DFT results

- trivalent silicon center (three Si-Si back bonds) plus added sulfur near the (001) Si/HfO2 boundary, 0.6 Å into the silicon from its upper (001) interface with HfO2 (interface 1): r2SCAN (remark: one site in one model; one charge is only metastable; a lower structure may be missing; the passivant also bonds to other atoms; the defect moves or rebonds away from this site; a nearby site is lower; a lower state of another sort isn't counted; includes a wider rearrangement of the stack; the same calculation in HSE06 missed its lab check) trap energy ET − EV for the +1/0 transition, referenced to the Si valence band -0.68 eV
- mono-F-terminated Si(111), one F per top-layer Si, etch step (*Si)3Si• + PF5(g) → (*Si)3SiF + PF4(g) (the dangling bond taking F from PF5), periodic surface cell, 1.15 nm² in area: r2SCAN+rVV10 (remark: this method missed its lab check on barriers; semilocal DFT tends to lower or remove radicals' barriers) intrinsic activation energy (relative to the adsorbed reactant) 0.82 eV, reverse barrier from the adsorbed products 0.89 eV, max_(i<j) (Ej − Ei) along the reaction path, including desorption 0.82 eV
- Si0.5Ge0.5(100)-(2×1) slab whose dimer atoms each carry one H, Ga atom (in Cl3Ga; bonded to 3 Cl, and to Ge of the surface) of reacted GaCl3 (inserted into a surface Ge-Si bond), 0.82 nm⁻² coverage: r2SCAN ΔSCF on r2SCAN+rVV10 geometries (remark: its lab check passed, but had no case like this; one random arrangement of the alloy; its calibration, in a metal, may not carry over; other products may be lower) Ga 2p3/2 binding energy (referenced to the vacuum level of the adsorbate-free surface, calibrated to one measured line) 1122.45 eV
- polar orthorhombic (Pca21) Hf0.5Zr0.5O2 with Zn on 6.25% of the cation sites and W on 6.25% of the cation sites, fully relaxed, single Hf14Zr14Zn2W2O64 SQS: HSE06 (remark: not checked against measurements) calculated Eg (counting any defect levels) 4.11 eV
- corundum (Al2O3), Rh_i defect, charge 0, spin 1/2, about C1 symmetry, nucleus: Al with 5 O at 1.80 to 1.98 Å, 2.42 Å from the atom with the most spin: PBEsol on HSE06 geometries (remark: the isotropic part lacks core polarization) ²⁷Al Fermi contact coupling A_iso -17.2 MHz, ²⁷Al dipolar hyperfine coupling b (A∥ = a_iso + 2b) 0.57 MHz
- O vacancy with added NH near the a-HfO2/a-In2O3 interface, 1.0 Å into the a-HfO2 from interface 1: HISS (remark: one site in one model; a lower structure may be missing; the passivant doesn't stay bonded at the defect; the defect moves or rebonds away from this site; a nearby site is lower; a lower state of another sort isn't counted; includes a wider rearrangement of the stack; its depth differs with its charge; not checked against measurements) Eb vs. free NH radical (EF = E_VBM of a-In2O3, positive if bound) 10.64 eV, binding energy with respect to the gas-phase NH radical (positive when bound) for a Fermi level in the middle of the amorphous In2O3 band gap 4.72 eV
- amorphous SiO2 with 4.1 OH per nm², band of the Si-O stretch of OH bonded to Si (the lower in wavenumber of 2 such; one mode per cell) at the reacting site after the step O-H* + O-MoOCl3* → (O)2MoOCl2* + HCl (earlier: MoOCl4 binds at O-H and loses Cl as HCl), 1.5 nm² cell: rev-vdW-DF2 (remark: such values missed their lab check in r2SCAN+rVV10; one small patch, and a learned potential made the glass; the product may have lower forms) harmonic wavenumber 892 1/cm
- Si2N2O (space group Cmc21), B on Si's site next to P on Si's site, charge 0, C1 symmetry, atom: the defect's P, with 1 O and 3 N as neighbours: r2SCAN single-atom spring constant k_max along the stiffest direction with all other atoms clamped 76.3 eV/Å², on-site force constant along the intermediate principal axis (all other atoms fixed) 42.2 eV/Å², lowest eigenvalue of the single-atom Hessian (all other atoms frozen) 40.3 eV/Å²